[DFT-PBEsol] monazite-type lanthanum vanadate, gadolinium at the vanadium position, on 1 of 4 sublattice sites: net spin magnetic moment per cell = 5 Bohr magnetons, highest spin magnetic moment among all atomic sites = 6.433 Bohr magnetons
[AM05] HfTi₂GeO₈ (Cm, no. 8), indium at the titanium position (5-fold site), on 1 of 6 sublattice sites: net spin magnetic moment per cell = 1 Bohr magnetons, highest spin magnetic moment among all atomic sites = 0.638 Bohr magnetons
[r2SCAN+rVV10] Pb₂Bi₂S₃Po₂ (P3̄m1, no. 164), neutral hydrogen interstitial defect, supercell of 36 atoms (remark: doubtful: the cell's symmetry or starting geometry may have kept it from a lower structure): net spin magnetic moment per cell = 1 Bohr magnetons, highest spin magnetic moment among all atomic sites = 0.601 Bohr magnetons
[DFT-HSE06] strontium titanium chromium oxide Sr₂TiCrO₆ (Fm3̄m, no. 225), chlorine at the oxygen position, on 1 of 24 sublattice sites: net spin magnetic moment per cell = 9 Bohr magnetons, highest spin magnetic moment among all atomic sites = 2.367 Bohr magnetons
[MGGAC] YVO3 (Pnma), Se substituting for O (5-fold site), 1 in 24: net spin magnetic moment per cell = 16 Bohr magnetons, highest spin magnetic moment among all atomic sites = 1.872 Bohr magnetons
[HISS] tantalum tungsten vanadium sulfide Ta₂WVS₈ (P3m1, no. 156), arsenic at the sulfur position (site 6 of 8), on 1 of 24 sublattice sites: net spin magnetic moment per cell = 8.858 Bohr magnetons, highest spin magnetic moment among all atomic sites = 1.202 Bohr magnetons
[DFT-r2SCAN] iron zinc oxide FeZnO₃ (R3̄, no. 148), copper at the zinc position, on 1 of 8 sublattice sites (remark: doubtful): net spin magnetic moment per cell = 31 Bohr magnetons
[vdW-DF-cx] PbBiO₂Cl (P2₁/m, no. 11), germanium at the bismuth position, on 1 of 8 sublattice sites: net spin magnetic moment per cell = 0.999 Bohr magnetons, highest spin magnetic moment among all atomic sites = 0.312 Bohr magnetons
[DFT-r2SCAN] tin titanium oxide Sn₂TiO₄ (P4₂/mbc, no. 135), arsenic at the titanium position, on 1 of 4 sublattice sites (remark: doubtful: the k-mesh, or the interpolation on it, may be too coarse): net spin magnetic moment per cell = 0.500 Bohr magnetons, highest spin magnetic moment among all atomic sites = 0.260 Bohr magnetons
[r2SCAN+rVV10] Na2Li2SrP2 (R-3m), Ni substituting for Li, 1 in 14: net spin magnetic moment per cell = 1 Bohr magnetons, highest spin magnetic moment among all atomic sites = 0.713 Bohr magnetons
[DFT (LDA)] lithium scandium rhodium antimonide LiScRhSb (F4̄3m, no. 216), neutral antimony vacancy, supercell of 64 atoms (remark: doubtful: the moment doesn't fit the electron count, so bands are partly filled on this k-mesh): net spin magnetic moment per cell = 1.223 Bohr magnetons, highest spin magnetic moment among all atomic sites = 0.039 Bohr magnetons
[DFT-PBEsol] NaZnSeH (R-3m), Cu substituting for Zn, 1 in 8: net spin magnetic moment per cell = 0.926 Bohr magnetons, highest spin magnetic moment among all atomic sites = 0.241 Bohr magnetons
[DFT-PBEsol] gallium aluminum phosphide Ga₃AlP₄ (P3m1, no. 156), neutral gallium vacancy (site 6 of 6), supercell of 48 atoms (remark: doubtful): net spin magnetic moment per cell = 0.205 Bohr magnetons, highest spin magnetic moment among all atomic sites = 0.048 Bohr magnetons
[TASK] lanthanum zinc nitride LaZn₃N₃ (P6₃/mmc, no. 194), neutral lanthanum vacancy, supercell of 42 atoms (remark: doubtful: the moment doesn't fit the electron count, so bands are partly filled on this k-mesh): net spin magnetic moment per cell = 2.5 Bohr magnetons, highest spin magnetic moment among all atomic sites = 0.220 Bohr magnetons
[DFT-HSE06] magnesium sulfate (MgSO₄) (Pmn2₁, no. 31), silver at the magnesium position, on 1 of 4 sublattice sites: net spin magnetic moment per cell = 1 Bohr magnetons, highest spin magnetic moment among all atomic sites = 0.566 Bohr magnetons
[DFT-PBEsol] aluminum vanadate (AlVO₄) (F4̄3m, no. 216), lead at the aluminum position, on 1 of 8 sublattice sites: net spin magnetic moment per cell = 1 Bohr magnetons, highest spin magnetic moment among all atomic sites = 0.141 Bohr magnetons
[r2SCAN+rVV10] SrCoO₆At (P312, no. 149), neutral hydrogen interstitial defect, supercell of 27 atoms: net spin magnetic moment per cell = 1 Bohr magnetons, highest spin magnetic moment among all atomic sites = 0.704 Bohr magnetons
[DFT-PBEsol] MnB₂TiO₆ (R3̄, no. 148), neutral lithium interstitial defect, supercell of 40 atoms: net spin magnetic moment per cell = 21 Bohr magnetons, highest spin magnetic moment among all atomic sites = 4.212 Bohr magnetons
[DFT-r2SCAN] intermetallic Ta₂Nb₂RuCo₇ (C2/m, no. 12), zinc at the cobalt position (site 3 of 4), on 1 of 21 sublattice sites (remark: doubtful): net spin magnetic moment per cell = 35.94 Bohr magnetons
[vdW-DF2] Al₈PAs₃Sb₄ (R3m, no. 160), tin at the antimony position (site 1 of 4), 25% Sn doping (remark: doubtful): net spin magnetic moment per cell = 0.355 Bohr magnetons, highest spin magnetic moment among all atomic sites = 0.179 Bohr magnetons
[PBEsol+SOC] hexagonal InGaO₃ (P6₃/mmc, no. 194), chromium at the indium position, on 1 of 6 sublattice sites: net spin magnetic moment per cell = 2.999 Bohr magnetons, highest spin magnetic moment among all atomic sites = 2.824 Bohr magnetons, maximum absolute site-resolved orbital moment m_orb = 0.038 Bohr magnetons
[AM05] palmierite-type Ba₃Nb₂O₈, hafnium at the niobium position, on 1 of 4 sublattice sites: net spin magnetic moment per cell = 1 Bohr magnetons, highest spin magnetic moment among all atomic sites = 0.262 Bohr magnetons
[DFT-r2SCAN] magnesium cadmium zinc sulfide Mg₂CdZnS₄ (I4̄2m, no. 121), antimony at the cadmium position, on 1 of 5 sublattice sites: net spin magnetic moment per cell = 1 Bohr magnetons, highest spin magnetic moment among all atomic sites = 0.317 Bohr magnetons
[TASK] titanium dibromide (TiBr₂), vanadium at the titanium position in a sheet, 25% V doping (remark: doubtful: the cells may be in different spin or electronic states, so their differences needn't come from the stated change): net spin magnetic moment per cell = 3 Bohr magnetons, highest spin magnetic moment among all atomic sites = 2.624 Bohr magnetons